Q: What does r2SCAN+rVV10 give for C2H12Ga2N2 (space group P2_1/c) (P = 2 GPa)?
A: The cell volume per atom is 8.2 A^3/atom.